DFT results

Crystal; System; Functional; Remark; Result
hydroxylated α-Al2O3 (0001) facet with bridge-bonded OH at a surface concentration of 15.3/nm²; Ta atom (bonded to 5 Cl, and to O of the surface) of intact adsorbed TaCl5, coverage = 0.73/nm2; HSE06 ΔSCF on r2SCAN+rVV10 geometries; "not checked against measurements; a bond of the surface opens; less sure, as electrons probably drifted into a level that the hole pulls down; less sure for a transition metal in a compound"; E_B(Ta 4f7/2) − E_B(Ta 4f7/2 of Ta bonded to 5 Cl in gas-phase TaCl5) -2.39 eV
bare θ-TaN(0001), ending in Ta; "surface Ta atom (bonded to 3 N; level with the surface's top heavy atom; one of 12 alike)"; RPBE ΔSCF on r2SCAN+rVV10 geometries; its lab check passed, but had no case like this; ΔBE(Ta 4f7/2) vs. the substrate peak -0.80 eV